DFT results

[ωB97M-V//r²SCAN+rVV10] methylated a-SiO2 representing SiOCH, with surface densities of 2.8 nm⁻² for Si-CH3 and 1.4 nm⁻² for OH, inhibitor layer of butylamine (bound by BuNH2 + OH* → C4H10N* + H2O), 1.45 nm² cell (remark: r2SCAN+rVV10 missed its lab check on layers' densities and losses; another form might fill its gaps; one patch of a glass that a learned potential made; the slab may have a lower form; this layer may not form): incremental reaction energy per molecule from 0 to 0.7 molecules per nm² = -0.01 eV, incremental reaction energy per molecule from 0.7 to 1.4 molecules per nm² = 1.10 eV
[r²SCAN+rVV10] clean (0001) facet of Ru, inhibitor layer of 1-hexyne (bound by BuCCH → C6H9* + ½ H2), 1.57 nm² cell (remark: this method missed its lab check on layers' densities and losses): incremental reaction energy per molecule from 4.4 to 5.1 molecules per nm² = -1.90 eV, incremental reaction energy per molecule from 5.1 to 5.7 molecules per nm² = -2.16 eV, incremental reaction energy per molecule from 5.7 to 6.3 molecules per nm² = -1.92 eV, incremental reaction energy per molecule from 6.3 to 7 molecules per nm² = 1.43 eV
[ωB97M-V//r²SCAN+rVV10] a-HfO2 with an OH site density of 6.7 sites/nm², inhibitor layer of methanesulfonic acid (bound by MeSO3H + OH* → CH3SO3* + H2O), 1.19 nm² cell (remark: r2SCAN+rVV10 missed its lab check on layers' densities and losses; one patch of a glass that a learned potential made): incremental reaction energy per molecule from 0 to 0.8 molecules per nm² = -1.43 eV, incremental reaction energy per molecule from 0.8 to 1.7 molecules per nm² = -1.31 eV, incremental reaction energy per molecule from 1.7 to 2.5 molecules per nm² = -1.27 eV, incremental reaction energy per molecule from 2.5 to 3.3 molecules per nm² = -0.94 eV, incremental reaction energy per molecule from 3.3 to 4.2 molecules per nm² = -0.64 eV, incremental reaction energy per molecule from 4.2 to 5 molecules per nm² = 0.00 eV
[rev-vdW-DF2] clean Mo(110) single-crystal surface, ordered monolayer of the carboxylic acid C7H6O2 (R-COOH → RCOO* + ½ H2, R = phenyl) (remark: not checked against measurements; a small difference, which magnifies errors; at one density or more, a carboxylate has bent over, and binds through its carbon too): reaction energy ΔE_r per molecule inserted into the monolayer (from 3.58 to 4.09 molecules/nm², negative if downhill) = -2.2 eV, reaction energy ΔE_r per molecule inserted into the monolayer (from 4.09 to 4.77 molecules/nm², negative if downhill) = -2.2 eV
[r²SCAN+rVV10] clean (111) facet of Cu, inhibitor layer of N,N-dimethylaniline (bound by PhNMe2 → C8H10N* + ½ H2), 1.48 nm² cell (remark: this method missed its lab check on layers' densities and losses; this layer may not form): incremental reaction energy per molecule from 0 to 0.7 molecules per nm² = -0.45 eV, incremental reaction energy per molecule from 0.7 to 1.3 molecules per nm² = -0.31 eV
[optB88-vdW on rev-vdW-DF2 geometries] clean (0001) facet of α-phase Al2O3, ordered monolayer of the alcohol C12H26O (R-OH → RO* + H*, R = dodecyl, H* on a surface anion) (remark: not checked against measurements; a small difference, which magnifies errors): reaction energy ΔE_r per molecule inserted into the monolayer (from 2.56 to 3.41 molecules/nm², negative if downhill) = -3.3 eV, reaction energy ΔE_r per molecule inserted into the monolayer (from 3.41 to 5.11 molecules/nm², negative if downhill) = -2.9 eV
[BEEF-vdW on rev-vdW-DF2 geometries] clean W(110) single-crystal surface, ordered monolayer of the carboxylic acid C11H5F17O2 (R-COOH → RCOO* + ½ H2, R = 1H,1H,2H,2H-perfluorodecyl) (remark: not checked against measurements; a small difference, which magnifies errors; at one density or more, a carboxylate has bent over, and binds through its carbon too): reaction energy ΔE_r per molecule inserted into the monolayer (from 2.83 to 3.54 molecules/nm², negative if downhill) = -1.8 eV
[r²SCAN+rVV10] pristine TiN(100), inhibitor layer of acetic acid (bound by AcOH → C2H3O2* + ½ H2), 1.78 nm² cell (remark: this method missed its lab check on layers' densities and losses): incremental reaction energy per molecule from 3.9 to 4.5 molecules per nm² = -2.52 eV, incremental reaction energy per molecule from 4.5 to 5 molecules per nm² = -2.56 eV, incremental reaction energy per molecule from 5 to 5.6 molecules per nm² = -2.50 eV, incremental reaction energy per molecule from 5.6 to 6.2 molecules per nm² = 0.42 eV